formula	symmetry	case	experimental value	method	calculated band gap [eV]
AlN(10-10) surface	-	thickness t = 5.4 Å	bulk AlN (hexagonal, P63mc): band gap = 6.28 eV (0 K)	PBEsol	2.58
Ga3AlP3As	Cm	-	-	GLLB-SC	2.23
In3Al2As2Sb3	R3m	(11-20) surface, 6.7 Å film	-	PBE	0.40
monoclinic GaCs2BSe6	P21, No. 4	-	-	AM05	1.74
Sc2GaN3	Cmc21	-	-	HSE03	1.92
Sn2ZrSe3S3	-	freestanding sheet	-	rSCAN	0.84
MgSc	C2/m	-	-	PBEsol	0.00
monoclinic ordered GeS0.5Te0.5	Cm, No. 8	-	-	r²SCAN	0.86
InGaAs2	P3m1	-	Ga0.5In0.5As (alloy, F-43m): band gap = 0.72 eV (polycrystal, 300 K, direct, n = 5e16 to 2.5e18 cm-3, photoconductivity)	HSE06	0.19
CaCdAsBr	P-6m2	(11-20) surface, 4.8 Å film	-	HSE06	2.74
B2NP	R3m	(11-20) surface, 7.2 Å film	-	HSE06	1.16
Mg3O2Se	P-3m1	(11-20) surface, 6.6 Å film	-	PBE	0.72
scheelite ThGeO4(001) surface	-	thickness t = 8.6 Å	-	r2SCAN+D3(BJ)-ATM	4.53
monoclinic BiSb3Se3Te3	Cm, No. 8	freestanding sheet, 1-layer slab	-	LDA	0.68
orthorhombic AuCuTe(010) surface	Cmcm, No. 63	thickness t = 13.3 Å	-	PBEsol	0.00
rhombohedral ZrSrO2(11-20) surface	R3m, No. 160	thickness t = 5.4 Å	-	r²SCAN	0.19